Task: estimate the rVV10 result for AlSBr (space group Pmn21) (remark: without LO-TO splitting).
Answer: maximum zone-center phonon frequency (no LO-TO splitting) 453 1/cm

Task: estimate the PBEsol result for CaLaRuCu (space group No. 38) (remark: without LO-TO splitting).
Answer: maximum zone-center phonon frequency (no LO-TO splitting) 201 1/cm

Q: What does r2SCAN+D3(BJ) give for Rb<sub>2</sub>CaMgBi<sub>2</sub> (space group No. 115) (remark: without LO-TO splitting)?
A: The maximum zone-center phonon frequency (no LO-TO splitting) is 211 1/cm.

Task: estimate the PBEsol result for Sr<sub>2</sub>CuInO<sub>3</sub>S (space group No. 129) (-0.8% equibiaxial strain in (001)) (remark: without LO-TO splitting).
Answer: maximum zone-center phonon frequency (no LO-TO splitting) 670 1/cm